In2CS (P3m1) by PBE -> energy of formation 0.23 eV per atom
ordered Sc0.25In0.25Al0.375Ga0.125N (C2/m) by PET-MAD-S 1.6 (machine-learned potential) -> energy of formation -1.03 eV per atom